{"formula": "CsLaPbF6", "sg": "P31c", "case": "P3 order with 100% unlike pairs", "xc": "DFT-HSE06", "ΔH_f [eV atom⁻¹]": -3.34}
{"formula": "monoclinic C2H6Zn", "sg": "P2_1/c, #14", "xc": "PET-OMat-S (machine-learned potential)", "remark": "doubtful: it includes the strain energy of another functional's geometry", "ΔH_f [eV atom⁻¹]": -0.09}
{"formula": "rhombohedral Zr2V2C3", "sg": "R3m, #160", "xc": "DFT-PBEsol", "ΔH_f [eV atom⁻¹]": -0.55}
{"formula": "orthorhombic AgSbTe2", "sg": "Cmmm, #65", "xc": "PET-MAD-S 1.6 (machine-learned potential)", "ΔH_f [eV atom⁻¹]": -0.03, "experimental value": "AgSbTe2 (Fm-3m): formation enthalpy -44.5 kJ/mol (298 K, EMF)"}
{"formula": "C5H8Cl8V2O5", "sg": "P21/c", "xc": "rVV10", "ΔH_f [eV atom⁻¹]": -0.92}
{"formula": "orthorhombic Ta5Sb", "sg": "Cmmm, #65", "xc": "MS-B86bl", "ΔH_f [eV atom⁻¹]": -0.05}
{"formula": "rhombohedral CdLa2MnO6", "sg": "R3, #146", "case": "ordered R3 structure with 57% unlike-atom pairs", "xc": "DFT-r2SCAN", "ΔH_f [eV atom⁻¹]": -2.71}
{"formula": "tetragonal VAg8", "sg": "I4/mmm, #139", "xc": "WC", "remark": "doubtful: it includes the strain energy of another functional's geometry", "ΔH_f [eV atom⁻¹]": 0.16}
{"formula": "orthorhombic WIr2Co", "sg": "Cmcm, #63", "xc": "DFT-r2SCAN", "ΔH_f [eV atom⁻¹]": -0.21}
{"formula": "cubic Cs2LiInCl6", "sg": "Fm-3m, #225", "xc": "TPSS", "ΔH_f [eV atom⁻¹]": -1.70}
{"formula": "hexagonal Ti3Ru2In3", "sg": "P-62m, #189", "xc": "DFT-r2SCAN", "ΔH_f [eV atom⁻¹]": -0.41}
{"formula": "orthorhombic La3Rh4Ga4", "sg": "Immm, #71", "xc": "PET-OMAD-S (machine-learned potential)", "remark": "doubtful: it relaxed to a cell whose proportions differ from the given one's by over 8%", "ΔH_f [eV atom⁻¹]": -0.77}
{"formula": "Sc2SbSe", "sg": "R-3m", "xc": "DFT-r2SCAN", "ΔH_f [eV atom⁻¹]": -1.46}
{"formula": "orthorhombic Cu2CdSnSe4", "sg": "Pmm2, #25", "xc": "PET-OMat-S (machine-learned potential)", "ΔH_f [eV atom⁻¹]": -0.34}
{"formula": "monoclinic Fe6Al2PN", "sg": "C2/m, #12", "xc": "DFT-PBEsol", "ΔH_f [eV atom⁻¹]": -0.20}
{"formula": "rhombohedral KRbSn2O3", "sg": "R-3m, #166", "xc": "DFT-PBEsol", "ΔH_f [eV atom⁻¹]": -1.47}
{"formula": "tetragonal Eu2Zn7Al", "sg": "P-4m2, #115", "xc": "DFT-HSE06", "ΔH_f [eV atom⁻¹]": -0.23}
{"formula": "tetragonal CaSc2Ni", "sg": "P4/mmm, #123", "xc": "BEEF-vdW", "ΔH_f [eV atom⁻¹]": -0.13}
{"formula": "trigonal GaAl3N3Sb", "sg": "P3m1, #156", "xc": "r2SCAN+rVV10", "ΔH_f [eV atom⁻¹]": -1.09}
{"formula": "monoclinic H2ZnF4", "sg": "C2/m, #12", "xc": "RPA@r2SCAN", "remark": "doubtful: it includes the strain energy of another functional's geometry", "ΔH_f [eV atom⁻¹]": -1.90}
{"formula": "cubic BaSrMnSbO6", "sg": "F-43m, #216", "xc": "DFT-PBEsol", "ΔH_f [eV atom⁻¹]": -2.23}
{"formula": "cubic Ru6CoAu", "sg": "Pm-3, #200", "xc": "r2SCAN-L", "remark": "doubtful: it includes the strain energy of another functional's geometry", "ΔH_f [eV atom⁻¹]": 0.52}
{"formula": "Rb2AgAuCl5F", "sg": "Fmm2", "xc": "PET-MAD-S 1.6+D3(BJ) (machine-learned potential)", "ΔH_f [eV atom⁻¹]": -1.43}
{"formula": "ZnIn2GeAs4", "sg": "I-42m", "xc": "PET-OMat-S (machine-learned potential)", "ΔH_f [eV atom⁻¹]": -0.17}
{"formula": "tetragonal Sr2Y2O5", "sg": "P4/mmm, #123", "xc": "DFT (LDA)", "remark": "doubtful: it includes the strain energy of another functional's geometry", "ΔH_f [eV atom⁻¹]": -3.33}
{"formula": "Ag2CuSbTe4", "sg": "I-42m", "xc": "DFT-PBEsol", "ΔH_f [eV atom⁻¹]": 0.02}
{"formula": "trigonal Al3LuSc2O9", "sg": "P3m1, #156", "xc": "DFT-r2SCAN", "ΔH_f [eV atom⁻¹]": -3.28}
{"formula": "trigonal Cu2C2N2TeSe", "sg": "P3m1, #156", "xc": "LAK", "remark": "doubtful: it includes the strain energy of another functional's geometry", "ΔH_f [eV atom⁻¹]": 0.21}
{"formula": "SrNiSe3", "sg": "P63mc", "xc": "DFT-PBEsol", "ΔH_f [eV atom⁻¹]": -0.81}
{"formula": "orthorhombic BeSiSb2", "sg": "Amm2, #38", "xc": "SevenNet-l3i5 (machine-learned potential)", "ΔH_f [eV atom⁻¹]": 0.11}
{"formula": "ilmenite-type ZnSnO3", "xc": "DFT-HSE06", "ΔH_f [eV atom⁻¹]": -1.60}
{"formula": "triclinic C16H14IN3Se2", "sg": "P1, #1", "xc": "PBEsol+D3(BJ)", "remark": "doubtful: it includes the strain energy of another functional's geometry", "ΔH_f [eV atom⁻¹]": 0.06}